{"compound": "tetragonal PdNi₂Ga", "space_group": "P4/mmm", "system": "+1.6% isotropic strain within the (110) plane", "method": "DFT-r2SCAN", "net magnetization [μB per atom]": 0.24}
{"compound": "monoclinic SrPdMnSiGe", "space_group": "C2", "method": "DFT-r2SCAN", "net magnetization [μB per atom]": 0.72}
{"compound": "BaCoS2O8", "space_group": "C2/m", "method": "DFT-HSE06", "net magnetization [μB per atom]": 0.25}
{"compound": "monoclinic TaVPd₁₀", "space_group": "C2/m", "system": "cell parameters taken from HfTaPd₁₀", "method": "DFT-PBEsol", "net magnetization [μB per atom]": 0.10}
{"compound": "monoclinic VHgBr₄", "space_group": "C2/m", "method": "rVV10", "remark": "not the ground state", "net magnetization [μB per atom]": 0.47}
{"compound": "orthorhombic CrAg₅", "space_group": "Cmmm", "method": "DFT-r2SCAN", "net magnetization [μB per atom]": 0.00}
{"compound": "rhombohedral Fe₂Ni₂Tl", "space_group": "R3̄m", "method": "optB86b-vdW", "net magnetization [μB per atom]": 1.22}
{"compound": "trigonal PbRuTeO₆", "space_group": "P312", "system": "under an applied pressure of 10 GPa", "method": "LAK", "net magnetization [μB per atom]": 0.22}
{"compound": "trigonal NiRe₂O₈", "space_group": "P3̄m1", "system": "+2% isotropic strain within the (0001) plane", "method": "rVV10", "net magnetization [μB per atom]": 0.18}
{"compound": "tetragonal LiFeBr₄", "space_group": "I4̄", "system": "cell parameters taken from LiFeCl₄", "method": "DFT-PBEsol", "net magnetization [μB per atom]": 0.83}
{"compound": "tetragonal Ti₄Al", "space_group": "I4/m", "system": "cell parameters taken from Zr₄Al", "method": "PBEsol+SOC", "net magnetization [μB per atom]": 0.15}
{"compound": "tetragonal CrRh₄", "space_group": "I4/m", "system": "+1% axial strain in the [100] direction", "method": "r²SCAN+rVV10", "net magnetization [μB per atom]": 0.34}